Formula	System	Theory	Remark	Ground-state Bader charge of Rh [e]	Final-state partial charge on Rh from Bader analysis, including the charge of the core hole [e]
pristine Rh(111)	surface Rh atom (bonded to 9 Rh, and to O of the adsorbate; 0.1 Å above the adsorbate-free surface's top heavy atom) beside reacted HCOOH (split into CHO2 (on Rh) and H (on Rh)), surface coverage 1.01 nm⁻²	r2SCAN on r2SCAN+rVV10 geometries	other products may be lower	0.17	0.03